According to DFT-r2SCAN, the MnP-type PtSi(010)/3 O atoms per nm²/MnP-type PtSi(010) junction (from bottom to top, no twist between close-packed directions) (remark: an idealized interface; a lower structure may exist) has an electrons lost per unit area by the O (Bader analysis, negative if gained) of -5.2 e/nm².
At the DFT-r2SCAN level, the fcc Ir(001)/Ir(001) interface with 6.8 × 10¹⁴ O atoms/cm² between the two sides (from bottom to top, no twist between close-packed directions) (remark: an idealized interface) shows an electrons lost per unit area by the O (Bader analysis, negative if gained) of -5.6 e/nm².
According to DFT-r2SCAN, a pair of C49-ZrSi2(001) leads joined through 2.4 × 10¹⁴ atoms cm⁻² of oxygen (from bottom to top, no twist between close-packed directions) (remark: an idealized interface) has an electrons lost per unit area by the O (Bader analysis, negative if gained) of -4.0 e/nm².
At the DFT-r2SCAN level, the Mo-terminated A15 Mo3Si(001) / 7 O atoms per nm² / Mo2Si-terminated A15 Mo3Si(001) junction (from bottom to top, no twist between close-packed directions) (remark: an idealized interface) shows an electrons lost per unit area by the O (Bader analysis, negative if gained) of -9.2 e/nm².
At the DFT-r2SCAN level, the Mo(110)/Cu(111) (bcc/fcc) contact with an interlayer of 2.6 O atoms per nm² (stack order bottom → top, 11:14 coincidence-lattice match, strained by at most 1.7%, twist angle 4° between consecutive crystals' close-packed rows) (remark: an idealized interface) shows an electrons lost per unit area by the O (Bader analysis, negative if gained) of -3.0 e/nm².